Simulation summary

Cr3Fe3Ir2N2 in Fmmm | r²SCAN+rVV10 (remark: doubtful: the cell and its end members may not have kept one structure) | E_mix (ref. Cr3IrN and Fe3IrN, both Pm-3m): 28.81 meV per atom